With r²SCAN, we obtain for a Ga atom (bonded to 4 O; 3.14 Å from the defect) at an O vacancy with one H 4.3 Å away (charge +1; as H on metal; the missing O was bonded to 1 In and 2 Ga; the metals nearest to the vacant site are Ga at 1.9 Å, In at 2.0 Å, Ga at 2.3 Å, In at 2.9 Å and Ga at 3.5 Å) in amorphous In-Ga oxide (In:Ga = 1:2) (remark: not checked against measurements; a learned potential made the glass; without the cell's charged background, about 0.2 eV higher per unit of positive charge; with the core hole its sign may differ) a Ga 1s XPS binding energy shift (initial-state approximation) referenced to the mean of all Ga sites in the defect-free film of -0.13 eV and an initial-state Ga 1s core-level binding energy shift relative to the same atom in the defect-free structure of -0.38 eV.
Calculations on a Ga atom (bonded to 5 O; 2.72 Å from the defect) at interstitial H (charge -1; as a hydroxyl; nearest metals Ga at 2.5 Å, Ga at 2.5 Å, Ga at 2.7 Å, Ga at 2.9 Å and Zn at 2.9 Å) in amorphous mixed oxide of indium, gallium and zinc in the atomic proportions 1:4:1 with r²SCAN (remark: not checked against measurements; a learned potential made the glass; metals trap two of the electrons, and in HSE06 such forms are almost never as stable as charge +1; includes a lasting rearrangement of the glass; without the cell's charged background, about 0.2 eV higher per unit of positive charge; with the core hole its sign may differ) yield a Ga 1s XPS binding energy shift (initial-state approximation) referenced to the mean of all Ga sites in the defect-free film of -0.64 eV and an initial-state Ga 1s core-level binding energy shift relative to the same atom in the defect-free structure of -0.18 eV.
With r²SCAN, we obtain for a Ga atom (bonded to 4 O; 3.86 Å from the defect) at an O vacancy with two H 3.4 and 5.8 Å away (charge +2; as one H on metal and a hydroxyl; the missing O was bonded to 2 Ga and 1 Zn; the metals nearest to the vacant site are Ga at 1.7 Å, Ga at 2.0 Å, Zn at 2.2 Å, Ga at 3.3 Å and Zn at 3.4 Å) in amorphous Ga-Zn mixed oxide with a molar Ga-to-Zn ratio of 2:1 (remark: not checked against measurements; a learned potential made the glass; includes a lasting rearrangement of the glass; without the cell's charged background, about 0.2 eV higher per unit of positive charge; with the core hole its sign may differ) a Ga 1s XPS binding energy shift (initial-state approximation) referenced to the mean of all Ga sites in the defect-free film of 0.00 eV and an initial-state Ga 1s core-level binding energy shift relative to the same atom in the defect-free structure of -0.19 eV.
Calculations on a Ga atom (bonded to 4 O; 3.55 Å from the defect) at an O vacancy holding one H (charge -1; as H on metal; the missing O was bonded to 2 Ga and 1 Zn; nearest metals Ga at 1.7 Å, Ga at 2.0 Å, Zn at 2.2 Å, Ga at 3.6 Å and Ga at 3.6 Å) in amorphous Ga-Zn mixed oxide with a molar Ga-to-Zn ratio of 1:1 with r²SCAN (remark: not checked against measurements; a learned potential made the glass; metals trap two of the electrons; without the cell's charged background, about 0.2 eV higher per unit of positive charge; with the core hole its sign may differ) yield a Ga 1s XPS binding energy shift (initial-state approximation) referenced to the mean of all Ga sites in the defect-free film of 0.19 eV and an initial-state Ga 1s core-level binding energy shift relative to the same atom in the defect-free structure of 0.07 eV.
Calculations on a Ga atom (bonded to 4 O; 2.64 Å from the defect) at interstitial H (charge -1; as a hydroxyl; nearest metals Ga at 2.5 Å, Ga at 2.5 Å, Ga at 2.6 Å, Ga at 2.6 Å and Ga at 3.0 Å) in amorphous In-Ga mixed oxide with a molar In-to-Ga ratio of 1:5 with r²SCAN (remark: not checked against measurements; a learned potential made the glass; metals trap two of the electrons, and in HSE06 such forms are almost never as stable as charge +1; without the cell's charged background, about 0.2 eV higher per unit of positive charge; with the core hole its sign may differ) yield a Ga 1s XPS binding energy shift (initial-state approximation) referenced to the mean of all Ga sites in the defect-free film of 0.01 eV and an initial-state Ga 1s core-level binding energy shift relative to the same atom in the defect-free structure of 0.13 eV.
With r²SCAN, we obtain for a Ga atom (bonded to 5 O; 4.00 Å from the defect) at an O vacancy (charge +2; the missing O was bonded to 2 In and 1 Ga; nearest metals In at 2.2 Å, In at 2.2 Å, Ga at 2.9 Å, In at 3.1 Å and Ga at 3.2 Å) in amorphous In-Ga mixed oxide with a molar In-to-Ga ratio of 2:1 (remark: not checked against measurements; a learned potential made the glass; without the cell's charged background, about 0.2 eV higher per unit of positive charge; with the core hole its sign may differ) a Ga 1s XPS binding energy shift (initial-state approximation) referenced to the mean of all Ga sites in the defect-free film of -0.01 eV and an initial-state Ga 1s core-level binding energy shift relative to the same atom in the defect-free structure of 0.34 eV.
Calculations on a Ga atom (bonded to 4 O; 3.42 Å from the defect) at an O vacancy holding one H (charge +1; as H on metal; the missing O was bonded to 1 In, 2 Ga and 1 Zn; nearest metals Ga at 1.8 Å, In at 2.0 Å, Ga at 2.6 Å, Zn at 3.1 Å and Ga at 3.2 Å) in amorphous mixed oxide of indium, gallium and zinc in the atomic proportions 3:2:1 with r²SCAN (remark: not checked against measurements; a learned potential made the glass; without the cell's charged background, about 0.2 eV higher per unit of positive charge; with the core hole its sign may differ) yield a Ga 1s XPS binding energy shift (initial-state approximation) referenced to the mean of all Ga sites in the defect-free film of -0.01 eV and an initial-state Ga 1s core-level binding energy shift relative to the same atom in the defect-free structure of 0.08 eV.
Calculations on a Ga atom (bonded to 5 O; 3.86 Å from the defect) at interstitial H (charge -1; as a hydroxyl; nearest metals In at 2.6 Å, In at 2.6 Å, Zn at 2.8 Å, In at 2.9 Å and Zn at 3.1 Å) in amorphous mixed oxide of indium, gallium and zinc in the atomic proportions 2:1:2 with r²SCAN (remark: not checked against measurements; a learned potential made the glass; it may ionize in a larger cell; metals trap two of the electrons, and in HSE06 such forms are almost never as stable as charge +1; without the cell's charged background, about 0.2 eV higher per unit of positive charge; with the core hole its sign may differ) yield a Ga 1s XPS binding energy shift (initial-state approximation) referenced to the mean of all Ga sites in the defect-free film of 0.21 eV and an initial-state Ga 1s core-level binding energy shift relative to the same atom in the defect-free structure of -0.04 eV.